Simulation summary

Within r²SCAN, RuAl (ruthenium aluminide) (#221) (under uniaxial compression along [110], all other stress components relaxed) (remark: run without spin, though a magnetic state lies lower at the highest stress; past the first instability in r2SCAN) is found to have an energy increase ΔE over the unstrained state at 12% compressive strain of 204.5 meV per atom, an energy increase ΔE over the unstrained state at 14% compressive strain of 272.5 meV per atom, an energy increase ΔE over the unstrained state at 15% compressive strain of 307.7 meV per atom and an energy increase ΔE over the unstrained state at 16% compressive strain of 342.4 meV per atom.
In on Zr's site in HfZrO4 (Cmmm) was studied in HSE06 (remark: a lower state may be missing; a charge may not be stable; not checked against measurements), where its ZPL (e⁻ capture at q = 0) equals 4.93 eV, its reorganization energy for electron capture by the q = 0 defect equals 1.52 eV, its ⟨ħω⟩ (e⁻ capture, initial q = 0) equals 48 meV, its S (Huang–Rhys, lower bound) for e⁻ capture at q = 0 equals 31.7, its classical barrier for electron capture by multiphonon emission at a center of charge 0 equals 1.91 eV and its emission maximum assuming radiative electron capture by a center of charge 0 equals 3.41 eV.
Within ωB97M-V//r2SCAN+rVV10, the reaction O-H* + SiMe3(NMe2) → O-SiMe3* + HNMe2 (first ligand exchange) on α-quartz SiO2(0001) with 9.7 geminal silanols per nm² (A = 1.44 nm² per surface cell) (remark: not checked against measurements) is found to have an E_ads before reaction (negative = bound) of -0.69 eV, an E_rxn (separated products vs. separated reactants) of -0.87 eV, an E_rxn with the gaseous product still adsorbed, relative to the separated reactants of -1.22 eV and a desorption energy E_des (gaseous product) of 0.35 eV.
Ti_{Rh} in RhSi (rhodium silicide) (#62) was studied in RPBE (remark: not checked against measurements), where its E_f − E_f,min for Ti sites, Rh-rich limit bounded by zero native defect formation energy equals 3.10 eV, its E_f − E_f,min for Ti sites, Si-rich limit bounded by zero native defect formation energy equals 0.00 eV and its ΔEf relative to the most stable Ti site (midpoint chemical potentials) equals 0.26 eV.
Within HSE06 ΔSCF on r2SCAN geometries, a Zn atom (neighbours O at 1.94, 2.02, 2.08 and 2.24 Å; H at 1.78 Å; nearest metal Zn at 2.93 Å; 1.78 Å from the defect) at interstitial H (charge -1; as H on metal; nearest metals Zn at 1.8 Å, Ga at 1.8 Å, In at 2.1 Å, In at 2.7 Å and Zn at 3.1 Å) in non-crystalline InGaZnO₄ (remark: not checked against measurements; a learned potential made the glass; usually not the lowest form at this charge; without the cell's charged background, about 0.2 eV higher per unit of positive charge) is found to have a Zn 2p chemical shift in binding energy, referenced to the average of all Zn sites in the defect-free film of -0.62 eV.
Within harmonic transition-state theory on optB88-vdW//rev-vdW-DF2, the reaction Ta((CH3)3CN)(N(CH3)2)(NH)* → Ta((CH3)3CN)(N(CH3)2)* + NH* on N-terminated ε-TaN(10-11) (remark: the same calculation in rev-vdW-DF2 missed its lab check on barriers) is found to have a log10(kf/s⁻¹) at 200 °C of 1.6, a log10(kf/s⁻¹) at 300 °C of 3.5, a log10(kf/s⁻¹) at 400 °C of 4.9 and a common logarithm of the rate constant of the back reaction in s⁻¹ per site, at 300 °C and unit coverages of 4.9.
Within r²SCAN, the Σ85 (920)[001] symmetric tilt grain boundary in fcc Al is found to have a r_max of interstitial sites (site centre to nearest nucleus) of 2.32 Å.
polar orthorhombic Hf₀.₅Zr₀.₅O₂ (space group Pca2_1) with 6.25% of the cations replaced by Gd and 3.12% of the anions replaced by F (unstressed, one Hf₁₅Zr₁₅Gd₂O₆₂F₂ special quasi-random structure, single-domain, long axis labelled 1, positive 3 along the polarization relative to the fluorite parent phase) was studied in LDA (remark: not checked against measurements), where its stiffness matrix element C44 equals 88 GPa, its stiffness matrix element C55 equals 91 GPa and its stiffness matrix element C66 equals 128 GPa.